Simulation summary

According to r2SCAN, CuNi₆Fe₂ (C2/m) has a first-neighbor distance r(Ni–Ni) of 2.44 Å, a shortest Fe–Ni distance of 2.46 Å and a shortest Ni–Cu distance of 2.47 Å. According to r2SCAN, Al₅Cu₃Sc₂ (Cmc2₁) has a shortest Cu–Al distance of 2.43 Å, a shortest Sc–Cu distance of 2.70 Å and a shortest Sc–Al distance of 2.89 Å. According to r2SCAN, PtRhNi₂ (I4̄m2) has a shortest Ni–Pt distance of 2.60 Å and a shortest Ni–Rh distance of 2.60 Å. According to r2SCAN, MgAg2ZnGa (P3m1) has a shortest Ag–Ga distance of 2.55 Å, a shortest Ag–Zn distance of 2.56 Å and a shortest Mg–Ag distance of 2.70 Å.